First-principles data

At the DFT-HSE06 level, a Si atom (bonded to 4 Si at 2.36 to 2.37 Å; 8.7 Å into the Si from the interface) in a stack of SiO2 on Si(001) under 1.5% biaxial tension (remark: one small model of the interface) shows a q_Si (IAO, ground state) of 0.00 e. At the DFT-HSE06 level, a Si atom (bonded to 4 O at 1.59 to 1.62 Å; 4.5 Å into the amorphous SiO2 from the interface at the Si face (0001) of 4H-SiC) in a stack of SiO2 on 4H-SiC(0001) and (000-1) (remark: one small model of the interface) shows a q_Si (IAO, ground state) of 1.83 e.